| compound | space group | method | result | observed |
|---|---|---|---|---|
| La(HSO4)3 | P63 | r2SCAN shifted to the HSE06 gap | n(0) 1.57; clamped-ion dielectric permittivity ε(∞) 2.45; refractive index n (λ = 589 nm) 1.57; long-wavelength birefringence 0.011; 589 nm birefringence 0.011; Abbe number (ν$_d$) 91 | - |
| C8H15N3S | P-1 | r2SCAN+rVV10 shifted to the HSE06 gap | n(0) 1.75; clamped-ion dielectric permittivity ε(∞) 3.07; refractive index n (λ = 589 nm) 1.79; long-wavelength birefringence 0.316; 589 nm birefringence 0.373; Abbe number (ν$_d$) 23 | - |
| CrSeS | P63mc | r2SCAN+rVV10 shifted to the HSE06 gap | n(0) 4.48; clamped-ion dielectric permittivity ε(∞) 20.1; refractive index n (λ = 589 nm) 4.42; long-wavelength birefringence 1.939; 589 nm birefringence 1.137; direct optical absorption onset E$_{onset}$ at 1 μm⁻¹ 0.76 eV | - |
| KO$_2$PdRb$_2$ | Pnnm | r2SCAN+rVV10 shifted to the HSE06 gap | n(0) 1.94; clamped-ion dielectric permittivity ε(∞) 3.77; refractive index n (λ = 589 nm) 1.87; long-wavelength birefringence 0.096; 589 nm birefringence 0.219; direct optical absorption onset E$_{onset}$ at 1 μm⁻¹ 1.90 eV | - |
| Fr2KBiF6 | Fm-3m | r2SCAN shifted to the HSE06 gap | n(0) 1.59; clamped-ion dielectric permittivity ε(∞) 2.53; refractive index n (λ = 589 nm) 1.61; Abbe number (ν$_d$) 50; direct optical absorption onset E$_{onset}$ at 1 μm⁻¹ 6.43 eV; calculated energy difference ΔE (absorption onset minus band gap) 0.20 eV | - |
| MgO$_6$Ti$_2$Zn | R3 | r2SCAN shifted to the HSE06 gap | n(0) 2.12; clamped-ion dielectric permittivity ε(∞) 4.51; refractive index n (λ = 589 nm) 2.18; long-wavelength birefringence 0.156; 589 nm birefringence 0.173; Abbe number (ν$_d$) 28 | - |
| AgLaSe$_2$ | P2$_1$2$_1$2$_1$ | r2SCAN+rVV10 shifted to the HSE06 gap | n(0) 2.69; clamped-ion dielectric permittivity ε(∞) 7.22; refractive index n (λ = 589 nm) 2.97; long-wavelength birefringence 0.119; 589 nm birefringence 0.155; direct optical absorption onset E$_{onset}$ at 1 μm⁻¹ 2.68 eV | - |
| BrI$_2$K$_3$ | P-3m1 | r2SCAN shifted to the HSE06 gap + SOC | n(0) 1.69; clamped-ion dielectric permittivity ε(∞) 2.87; refractive index n (λ = 589 nm) 1.73; long-wavelength birefringence 0.002; 589 nm birefringence 0.003; Abbe number (ν$_d$) 29 | - |
| O$_6$Pb$_3$Te | R-3 | r2SCAN shifted to the HSE06 gap | n(0) 2.23; clamped-ion dielectric permittivity ε(∞) 4.98; refractive index n (λ = 589 nm) 2.34; long-wavelength birefringence 0.022; 589 nm birefringence 0.036; Abbe number (ν$_d$) 14 | - |
| O$_{10}$Si$_3$SrY$_2$ | P-1 | r2SCAN shifted to the HSE06 gap | n(0) 1.71; clamped-ion dielectric permittivity ε(∞) 2.92; refractive index n (λ = 589 nm) 1.73; long-wavelength birefringence 0.021; 589 nm birefringence 0.022; Abbe number (ν$_d$) 65 | - |
| F$_8$KOs | P4/nmm | r2SCAN shifted to the HSE06 gap | n(0) 1.72; clamped-ion dielectric permittivity ε(∞) 2.96; refractive index n (λ = 589 nm) 1.76; long-wavelength birefringence 0.041; 589 nm birefringence 0.026; Abbe number (ν$_d$) 19 | - |
| C18H14O | P21 | r2SCAN+rVV10 shifted to the HSE06 gap | n(0) 1.85; clamped-ion dielectric permittivity ε(∞) 3.44; refractive index n (λ = 589 nm) 1.95; long-wavelength birefringence 0.131; 589 nm birefringence 0.200; Abbe number (ν$_d$) 10 | - |
| C$_{12}$H$_{19}$BO$_3$ | P-1 | r2SCAN+rVV10 shifted to the HSE06 gap | n(0) 1.67; clamped-ion dielectric permittivity ε(∞) 2.80; refractive index n (λ = 589 nm) 1.71; long-wavelength birefringence 0.250; 589 nm birefringence 0.285; Abbe number (ν$_d$) 29 | - |
| Cl$_5$K$_4$Tl | Immm | r2SCAN shifted to the HSE06 gap + SOC | n(0) 1.67; clamped-ion dielectric permittivity ε(∞) 2.80; refractive index n (λ = 589 nm) 1.71; long-wavelength birefringence 0.029; 589 nm birefringence 0.039; Abbe number (ν$_d$) 27 | - |
| Br$_6$MnPb$_2$ | C2/m | r2SCAN+U+rVV10 shifted to the HSE06 gap | n(0) 2.22; clamped-ion dielectric permittivity ε(∞) 4.92; refractive index n (λ = 589 nm) 2.32; long-wavelength birefringence 0.030; 589 nm birefringence 0.034; Abbe number (ν$_d$) 17 | - |
| AgF$_6$Fr$_2$Ir | Fm-3m | r2SCAN shifted to the HSE06 gap | n(0) 1.71; clamped-ion dielectric permittivity ε(∞) 2.92; refractive index n (λ = 589 nm) 1.73; Abbe number (ν$_d$) 49; direct optical absorption onset E$_{onset}$ at 1 μm⁻¹ 5.50 eV; calculated energy difference ΔE (absorption onset minus band gap) 2.00 eV | - |
| Rb3MgNi2F9 | P-3m1 | r2SCAN+U shifted to the HSE06 gap | n(0) 1.52; clamped-ion dielectric permittivity ε(∞) 2.30; refractive index n (λ = 589 nm) 1.53; long-wavelength birefringence 0.000; 589 nm birefringence 0.001; Abbe number (ν$_d$) 86 | - |
| AgC$_2$O$_6$Rb$_2$ | C2/m | r2SCAN shifted to the HSE06 gap | n(0) 2.44; clamped-ion dielectric permittivity ε(∞) 5.95; long-wavelength birefringence 1.908; 589 nm birefringence 0.497; direct optical absorption onset E$_{onset}$ at 1 μm⁻¹ 1.83 eV; calculated energy difference ΔE (absorption onset minus band gap) 0.01 eV | - |
| GeHgS$_4$Sr | Ama2 | r2SCAN+rVV10 shifted to the HSE06 gap | n(0) 2.37; clamped-ion dielectric permittivity ε(∞) 5.60; refractive index n (λ = 589 nm) 2.50; long-wavelength birefringence 0.223; 589 nm birefringence 0.258; Abbe number (ν$_d$) 14 | - |
| K$_2$MgO$_8$Si$_3$ | P1 | r2SCAN shifted to the HSE06 gap | n(0) 1.53; clamped-ion dielectric permittivity ε(∞) 2.33; refractive index n (λ = 589 nm) 1.54; long-wavelength birefringence 0.007; 589 nm birefringence 0.007; Abbe number (ν$_d$) 74 | K2MgO8Si3 (hexagonal): refractive index = 1.53 (at 589 nm, in the basal plane) |
| Bi$_2$CdS$_4$ | C2/m | r2SCAN shifted to the HSE06 gap + SOC | n(0) 3.35; clamped-ion dielectric permittivity ε(∞) 11.2; refractive index n (λ = 589 nm) 4.27; long-wavelength birefringence 0.235; 589 nm birefringence 0.512; direct optical absorption onset E$_{onset}$ at 1 μm⁻¹ 1.73 eV | - |
| C20H34N6NiO4 | P-1 | r2SCAN+rVV10 shifted to the HSE06 gap | n(0) 1.66; clamped-ion dielectric permittivity ε(∞) 2.77; refractive index n (λ = 589 nm) 1.69; long-wavelength birefringence 0.131; 589 nm birefringence 0.147; Abbe number (ν$_d$) 36 | - |
| Zr2CoIrBi2 | Pm | r2SCAN shifted to the HSE06 gap | n(0) 4.17; clamped-ion dielectric permittivity ε(∞) 17.4; refractive index n (λ = 589 nm) 5.56; long-wavelength birefringence 0.016; 589 nm birefringence 0.108; direct optical absorption onset E$_{onset}$ at 1 μm⁻¹ 1.53 eV | - |
| Ag$_2$F$_5$Mn | C2/c | r2SCAN+U shifted to the HSE06 gap | n(0) 1.70; clamped-ion dielectric permittivity ε(∞) 2.88; refractive index n (λ = 589 nm) 1.73; long-wavelength birefringence 0.109; 589 nm birefringence 0.118; Abbe number (ν$_d$) 24 | - |